1. AuGa<sub>2</sub> (Fm-3m): r²SCAN elastic constant C33 105 GPa, elastic constant C44 25.3 GPa, elastic constant C66 25.3 GPa